DFT results

We ran scalar-relativistic r2SCAN on the potassium–rhodium neutral-atom pair in isolation (lowest electronic state found, the interaction energy over the bare nuclei's repulsion) (remark: not checked against measurements) and found that its screening function φ(1.2 Å) is 0.00425, its screening function φ(1.3 Å) is 0.00286, its screening function φ(1.4 Å) is 0.00187, its screening function φ(1.5 Å) is 0.00116, its screening function φ(1.6 Å) is 0.000674 and its screening function φ(1.8 Å) is 0.000149.

We ran scalar-relativistic r2SCAN on the gallium–mercury neutral-atom pair in isolation (lowest electronic state found, the interaction energy over the bare nuclei's repulsion) (remark: not checked against measurements) and found that its screening function φ(0.35 Å) is 0.0842, its screening function φ(0.4 Å) is 0.0660, its screening function φ(0.45 Å) is 0.0525, its screening function φ(0.5 Å) is 0.0419, its screening function φ(0.6 Å) is 0.0264 and its screening function φ(0.7 Å) is 0.0173.

We ran scalar-relativistic r2SCAN on the niobium–hafnium neutral-atom pair in isolation (lowest electronic state found, the interaction energy over the bare nuclei's repulsion) (remark: not checked against measurements) and found that its screening function φ(0.8 Å) is 0.0110, its screening function φ(0.9 Å) is 0.00744 and its screening function φ(1 Å) is 0.00498.

We ran scalar-relativistic r2SCAN on an isolated pair of neutral Ne and K atoms (lowest electronic state found, the interaction energy over the bare nuclei's repulsion) (remark: not checked against measurements) and found that its screening function φ(2.6 Å) is 0.000105, its screening function φ(2.8 Å) is 6.73e-05 and its screening function φ(3 Å) is 4.87e-05.

We ran scalar-relativistic r2SCAN on the helium–lithium neutral-atom pair in isolation (lowest electronic state found, the interaction energy over the bare nuclei's repulsion) (remark: not checked against measurements) and found that its screening function φ(2 Å) is 0.00564, its screening function φ(2.2 Å) is 0.00494, its screening function φ(2.4 Å) is 0.00422, its screening function φ(2.6 Å) is 0.00345, its screening function φ(2.8 Å) is 0.00270 and its screening function φ(3 Å) is 0.00205.

We ran scalar-relativistic r2SCAN on the chromium–tin neutral-atom pair in isolation (lowest electronic state found, the interaction energy over the bare nuclei's repulsion) (remark: not checked against measurements) and found that its screening function φ(0.7 Å) is 0.0245, its screening function φ(0.8 Å) is 0.0171, its screening function φ(0.9 Å) is 0.0125, its screening function φ(1 Å) is 0.00924, its screening function φ(1.1 Å) is 0.00678 and its screening function φ(1.2 Å) is 0.00490.

When the calcium–manganese neutral-atom pair in isolation (lowest electronic state found, the interaction energy over the bare nuclei's repulsion) is calculated with scalar-relativistic r2SCAN (remark: not checked against measurements), the screening function φ(0.2 Å) is 0.263, the screening function φ(0.25 Å) is 0.205, the screening function φ(0.3 Å) is 0.160, the screening function φ(0.35 Å) is 0.125, the screening function φ(0.4 Å) is 0.0993 and the screening function φ(0.45 Å) is 0.0807.

We ran scalar-relativistic r2SCAN on the indium–xenon neutral-atom pair in isolation (lowest electronic state found, the interaction energy over the bare nuclei's repulsion) (remark: not checked against measurements) and found that its screening function φ(0.8 Å) is 0.0159, its screening function φ(0.9 Å) is 0.0114, its screening function φ(1 Å) is 0.00811, its screening function φ(1.1 Å) is 0.00578, its screening function φ(1.2 Å) is 0.00419 and its screening function φ(1.3 Å) is 0.00308.

We ran scalar-relativistic r2SCAN on the aluminum–palladium neutral-atom pair in isolation (lowest electronic state found, the interaction energy over the bare nuclei's repulsion) (remark: not checked against measurements) and found that its screening function φ(0.2 Å) is 0.250, its screening function φ(0.25 Å) is 0.192, its screening function φ(0.3 Å) is 0.151, its screening function φ(0.35 Å) is 0.123, its screening function φ(0.4 Å) is 0.100 and its screening function φ(0.45 Å) is 0.0810.

We ran scalar-relativistic r2SCAN on the sodium–iridium neutral-atom pair in isolation (lowest electronic state found, the interaction energy over the bare nuclei's repulsion) (remark: not checked against measurements; lacks spin-orbit coupling, which matters here) and found that its screening function φ(0.9 Å) is 0.0114, its screening function φ(1 Å) is 0.00794, its screening function φ(1.1 Å) is 0.00546, its screening function φ(1.2 Å) is 0.00372, its screening function φ(1.3 Å) is 0.00253 and its screening function φ(1.4 Å) is 0.00174.

When the phosphorus–iodine neutral-atom pair in isolation (lowest electronic state found, the interaction energy over the bare nuclei's repulsion) is calculated with scalar-relativistic r2SCAN (remark: not checked against measurements), the screening function φ(1.2 Å) is 0.00713, the screening function φ(1.3 Å) is 0.00523, the screening function φ(1.4 Å) is 0.00371, the screening function φ(1.5 Å) is 0.00252, the screening function φ(1.6 Å) is 0.00161 and the screening function φ(1.8 Å) is 0.000431.

When an isolated pair of neutral K and Mo atoms (lowest electronic state found, the interaction energy over the bare nuclei's repulsion) is calculated with scalar-relativistic r2SCAN (remark: not checked against measurements), the screening function φ(0.25 Å) is 0.186, the screening function φ(0.3 Å) is 0.147, the screening function φ(0.35 Å) is 0.119, the screening function φ(0.4 Å) is 0.0946, the screening function φ(0.45 Å) is 0.0760 and the screening function φ(0.5 Å) is 0.0623.

We ran scalar-relativistic r2SCAN on an isolated pair of neutral Ge and I atoms (lowest electronic state found, the interaction energy over the bare nuclei's repulsion) (remark: not checked against measurements) and found that its screening function φ(1.3 Å) is 0.00290, its screening function φ(1.4 Å) is 0.00207, its screening function φ(1.5 Å) is 0.00145, its screening function φ(1.6 Å) is 0.000970, its screening function φ(1.8 Å) is 0.000332 and its screening function φ(2 Å) is -2.65e-05.

We ran scalar-relativistic r2SCAN on the silicon–tantalum neutral-atom pair in isolation (lowest electronic state found, the interaction energy over the bare nuclei's repulsion) (remark: not checked against measurements; lacks spin-orbit coupling, which matters here) and found that its screening function φ(0.9 Å) is 0.0113, its screening function φ(1 Å) is 0.00795, its screening function φ(1.1 Å) is 0.00551, its screening function φ(1.2 Å) is 0.00380, its screening function φ(1.3 Å) is 0.00261 and its screening function φ(1.4 Å) is 0.00178.

We ran scalar-relativistic r2SCAN on the molybdenum–cadmium neutral-atom pair in isolation (lowest electronic state found, the interaction energy over the bare nuclei's repulsion) (remark: not checked against measurements) and found that its screening function φ(2.4 Å) is 3.34e-05, its screening function φ(2.6 Å) is -1.32e-05 and its screening function φ(2.8 Å) is -3.34e-05.

We ran scalar-relativistic r2SCAN on the potassium–mercury neutral-atom pair in isolation (lowest electronic state found, the interaction energy over the bare nuclei's repulsion) (remark: not checked against measurements) and found that its screening function φ(0.3 Å) is 0.120, its screening function φ(0.35 Å) is 0.0941, its screening function φ(0.4 Å) is 0.0744, its screening function φ(0.45 Å) is 0.0594, its screening function φ(0.5 Å) is 0.0480 and its screening function φ(0.6 Å) is 0.0326.